When hydroxylated bixbyite Y₂O₃(111) (3.1 bridging OH per nm²) with adsorbed HfCl₄ (coverage 0.52 per nm², reacted: split into HfCl3 (on O and Y) and Cl (on Y), 1 Hf-Cl bond opened) is calculated with HSE06-D3//r2SCAN+rVV10 (remark: not checked against measurements; other products may be lower), the reaction energy for chemisorption from the gas, with reaction at the surface (negative = exothermic) is -5.77 eV.
When the HfCl₄ + bare WC(0001) (W-terminated) system (coverage 1.14 per nm², reacted: split into HfCl2 (on W) and 2 × Cl (on W), 2 Hf-Cl bonds opened) is calculated with vdW-DF2 (remark: the same calculation in r2SCAN+rVV10 missed its lab check; other products may be lower), the reaction energy for chemisorption from the gas, with reaction at the surface (negative = exothermic) is -1.18 eV.
We ran rev-vdW-DF2 on Si(nPr)Cl3 adsorbed on W(110), with half a layer of O in threefold hollows (2×1) (coverage 0.88 per nm², reacted: split into SiC3H7Cl2 (on O) and Cl (on W), 1 Si-Cl bond opened) (remark: not checked against measurements; other products may be lower) and found that its reaction energy for chemisorption from the gas, with reaction at the surface (negative = exothermic) is -1.61 eV.
When SiH₂Cl₂ on the 2×1 Si(100) surface, each dimer half NH₂- and half H-terminated, with the NH₂ ends all on one side of the row (coverage 0.85 per nm², reacted: split into SiNH4Cl (with NH2 from the surface, unbound) and Cl (on Si), 1 Si-Cl bond opened) is calculated with ωB97M-V//r2SCAN+rVV10 (remark: not checked against measurements; other products may be lower), the reaction energy for chemisorption from the gas, with reaction at the surface (negative = exothermic) is -0.79 eV.